ωB97M-V with measured sublimation enthalpies and rev-vdW-DF2's formation energy of the solid gives the reaction CoH(PF3)4(g) + AlH3(N(CH3)3)(g) → CoAl(s) + N(CH3)3(g) + 4 PF3(g) + 2 H2(g) (remark: this method missed its lab check) a ΔH_298K for the reaction of -0.24 eV. PBEsol on HSE06 geometries gives interstitial Ti in monoclinic HfO2 [P21/c] (charge -1, spin 1/2, about C1 symmetry, nucleus: Hf with 7 O at 2.03 to 2.25 Å, 5.15 Å from the atom with the most spin) a net spin within the atom's Voronoi cell of 0.011 electrons. r2SCAN+rVV10 predicts that GaN in the NaCl (B1) structure containing 8.33% magnesium and 8.33% titanium on the metal sites (zero stress, one Ga$_{40}$Mg$_{4}$Ti$_{4}$N$_{48}$ special quasirandom structure (SQS)) (remark: this method missed its lab check) has a relative energy (wurtzite phase = 0) of 642.5 meV per formula unit. RPBE//rev-vdW-DF2 gives the splitting of cyclo[C(CH$_{2}$CH$_{3}$)(SiCl$_{3}$)CHCHCHCH] into cyclo[C(CH$_{2}$CH$_{3}$)(SiCl$_{2}$)CHCHCHCH] and atomic chlorine on silicon-terminated IrSi(011) (all species adsorbed, axes b < a < c) (remark: not checked against measurements) an energy change of the surface reaction, each species adsorbed on its own of -1.34 eV. PBEsol gives interstitial Sn in Cu2O [Pn-3m] (in the lowest form on its migration path) (remark: a rival form or path lies close; not checked against measurements) a minimum eigenvalue of the elastic dipole tensor P(q = +2), electron chemical potential at the VBM (positive for a defect that expands the host) of 13.9 eV, an intermediate principal value of the force dipole tensor (elastic dipole, positive for dilation of the crystal) in the +2 charge state, E$_{F}$ at the valence band top of 15.8 eV and a highest elastic dipole principal value for the defect with charge +2, Fermi level at the top of the valence band (expansion positive) of 17.0 eV. r2SCAN + transition-state theory predicts that oxygen vacancy (V_O) in amorphous indium gallium zinc oxide with In:Ga:Zn = 2:1:3 (sample #3, 162 atoms) (remark: a learned potential made the glass; not checked against measurements; a lower path may be missing) has a log₁₀(D / cm² s⁻¹) in charge state +2 at 100 °C of -18.9, a log₁₀(D / cm² s⁻¹) in charge state +2 at 200 °C of -15.1, a log₁₀(D / cm² s⁻¹) in charge state +2 at 300 °C of -12.6 and a log₁₀(D / cm² s⁻¹) in charge state +2 at 400 °C of -10.9. PBEsol ΔSCF on r2SCAN+rVV10 geometries gives a Cl atom (bonded to Mo) of intact adsorbed MoO2Cl2 on bare (100)-oriented germanium surface with asymmetric dimers in a primitive (2×2) pattern (at a coverage of 0.78/nm²) (remark: not checked against measurements; less sure, as electrons probably drifted into a level that the hole pulls down) a Cl 2p3/2 binding energy shift relative to Cl bonded to Mo in gas-phase MoO$_{2}$Cl$_{2}$ of -3.26 eV. HISS + transition-state theory with a kT/h prefactor predicts that a regular Hf-O bond near the interface of monoclinic HfO2(001) on amorphous SiO2 (0.3 Å into the monoclinic HfO2 from interface 1, total charge 0, reaction: Hf-O + H2 → Hf-H + H-O) (remark: one path at one site in one model; not checked against measurements) has a log₁₀ of the forward reaction rate (s⁻¹) including zero-point energy at 125 °C of -10.3, a log₁₀ of the forward reaction rate (s⁻¹) including zero-point energy at 400 °C of -0.6, a log10 of the ZPE-corrected reverse rate constant in s⁻¹ at 125 °C of 6.1 and a log10 of the ZPE-corrected reverse rate constant in s⁻¹ at 400 °C of 9.1. HSE06 predicts that an O vacancy near the interface of orthorhombic Hf0.5Zr0.5O2(100) on amorphous SiO2 (4.5 Å into the orthorhombic Hf0.5Zr0.5O2 from interface 1, at a site bonded to 2 Hf + 1 Zr) (remark: one site in one model; this method missed its lab check) has an effective electron correlation energy, U_eff, of the defect in charge state +1 of 0.20 eV. scalar-relativistic LDA predicts that an isolated pair of neutral N and Hg atoms (lowest electronic state found, relative to the separate atoms) (remark: not checked against measurements) has an interatomic potential at 1.1 Å of 36.29 eV, an interatomic potential at 1.2 Å of 21.74 eV, an interatomic potential at 1.3 Å of 12.71 eV, an interatomic potential at 1.4 Å of 7.166 eV, an interatomic potential at 1.5 Å of 3.847 eV and an interatomic potential at 1.6 Å of 1.934 eV. PW6B95-D3(BJ)//ωB97X-D3(BJ) gives the gas-phase reaction HfI4 + Si(OH)2(OSiH3)2 → Hf(OSi(OH)(OSiH3)2)I3 + HI (second reactant: a molecular model of a geminal silanol; surface modeled: silica) (remark: not checked against measurements; the saddle lies below the separated products; another of the model's groups binds in the highest saddle, which may lie too low) an enthalpy barrier at 298 K with respect to the free reactants on the singlet potential energy surface of -30.8 kJ mol⁻¹. LDA predicts that an anatase cell of 8 TiO$_{2}$ units with 1 Sc and 1 P occupying Ti positions (lowest-energy arrangement identified, unstressed, Cm, a ≤ b in the ideal anatase setting) (remark: not checked against measurements; includes local shifts around the defects) has a mean Ti polar displacement ⟨u$_{a}$⟩ of 0.000 Å, a mean polar off-centring of titanium along the b axis of 0.034 Å, a polar displacement parallel to c averaged over titanium sites of 0.023 Å and a point-charge polarization with formal ionic charges of 13.9 μC/cm2. optB88-vdW//r2SCAN+rVV10 predicts that the reaction OH* + BuSH → SBu* + H2O (BuSH = butanethiol) on amorphous SiO$_{2}$ surface bearing 4.1 OH groups per nm² (supercell area of 1.45 nm²) (remark: not checked against measurements; one patch of a glass that a learned potential made; the slab has a lower form) has an adsorbed-product state energy with respect to the isolated reactants of 0.00 eV, a ΔE$_{rxn}$ (separated reactants → separated products) of 0.13 eV and a byproduct desorption energy, E$_{des}$ of 0.13 eV. transition-state theory on rev-vdW-DF2//r2SCAN+rVV10 predicts that MoCl5 adsorbed on bare WC(0001), ending in W (supercell area 0.88 nm², p$_{gas}$ = 10 Pa) (remark: not checked against measurements; a lower, reacted state exists; the adsorbed molecule has a nearly broken bond) has a base-10 logarithm of the equilibrium fractional coverage of the intact adsorbate at 250 °C, without reactions of 0.0. ωB97M-V//ωB97X-D3(BJ) predicts that the gas-phase ion-pair formation e⁻ + Ta(NtBu)Cl3 → TaCl3⁻ + NtBu⁺ (rearranged) + e⁻ (remark: not checked against measurements; the double hybrid and the other functionals disagree; a ground state's spin is unsure) has a thermochemical threshold at 0 K of 10.78 eV. ωB97X-D3(BJ) predicts that gaseous Hf(OiPr)3 (name: triisopropoxohafnium) has a Hirshfeld charge on Hf of 0.63 e, a Hirshfeld charge on each isopropoxo ligand of -0.21 e, a Hirshfeld N$_{α}$ − N$_{β}$ for the Hf atom of 0.94 and a Hirshfeld spin population on each isopropoxo ligand of 0.02. r2SCAN gives hydrogen displaced off-center from the aluminum lattice site in Al-Zr compound Al$_{3}$Zr [No. 139] (Al 4e site, D0_23 structure) a relaxation volume in a 200-site supercell of -2.2 Å^3, a nearest defect atom–Al distance of 1.91 Å, an off-centre displacement of the H defect atom from its site of 1.30 Å and a Bader charge of the H defect atom of -0.73 e. r2SCAN with HSE06 band edges predicts that Cl on C's site in 3C-SiC [F-43m] (with the pure elements as reservoirs) (remark: not converged with the cell's size; an unsure finite-size correction; not checked against measurements) has a defect formation energy with E$_{F}$ halfway between the VBM and CBM of 3.24 eV and a preferred defect charge q with the electron chemical potential at mid-gap of 3 e. r2SCAN predicts that a Zn atom (neighbours O at 1.91, 1.93, 1.94 and 2.03 Å; H at 1.76 Å; nearest metal Zn at 2.98 Å; 1.76 Å from the defect) at interstitial H (charge 0; as H on metal; nearest metals Zn at 1.8 Å, Zn at 1.8 Å, Zn at 2.1 Å, Zn at 2.4 Å and Ga at 3.0 Å) in amorphous 1:3:6 indium-gallium-zinc oxide (remark: a learned potential made the glass; the structure isn't a minimum in HSE06; the isotropic part lacks core polarization; this form is never the stable one in HSE06) has an A$_{iso}$(⁶⁷Zn) of -43.2 MHz, a ⁶⁷Zn hyperfine coupling A$_{xx}$ (smallest-magnitude principal value) of -22.5 MHz, an intermediate-magnitude principal value of the ⁶⁷Zn hyperfine tensor of -51.5 MHz and a ⁶⁷Zn hyperfine coupling A$_{zz}$ (largest-magnitude principal value) of -55.6 MHz. ωB97X-D3(BJ) gives the precomplex for the vapor-phase conversion of Al(CH$_{3}$)$_{3}$ and Si(OH)$_{2}$(OSiH$_{3}$)$_{2}$ into Al(OSi(OH)(OSiH$_{3}$)$_{2}$)(CH$_{3}$)$_{2}$ and CH$_{4}$ (singlet; second reactant: a molecular model of a geminal silanol; surface modeled: silica) a d(H–C) for the bond formed by the reaction of 2.80 Å and a Mayer bond index of the H-C bond that the reaction creates of 0.00. r2SCAN+rVV10//PBE0-D3(BJ) gives the gas-phase reaction Al(N(CH3)2)2I → Al(N(CH3)2)(CH3N)I + CH3 (remark: not checked against measurements) a reaction enthalpy at 298 K of 327.0 kJ mol⁻¹. scalar-relativistic ωB97M-V gives an isolated pair of neutral V and Y atoms (lowest electronic state found, spin-unrestricted) (remark: unlike r2SCAN's) a net number of unpaired spins at a separation of 1.2 Å of 2, a net number of unpaired spins at a separation of 1.3 Å of 2, a net number of unpaired spins at a separation of 1.4 Å of 2, a net number of unpaired spins at a separation of 1.5 Å of 2, a net number of unpaired spins at a separation of 1.6 Å of 2 and a net number of unpaired spins at a separation of 2.2 Å of 6. rev-vdW-DF2 gives outward B diffusion at Rh(111) (from the preferred subsurface site in the top 2.15 Å to the preferred adsorption site, at 1.8 B atoms per nm²) (remark: not checked against measurements) an overall activation barrier E$_{a}$ (not ZPE-corrected) of 1.54 eV, a ΔZPE‡ of -0.03 eV and a pre-exponential factor k$_{0}$ of the rate coefficient at 300 °C of 8.9e+12 s⁻¹. RPBE predicts that the Σ29 (730)[001] symmetric tilt grain boundary in bcc Ta (remark: not checked against measurements) has a work of separation of 3.26 J m⁻².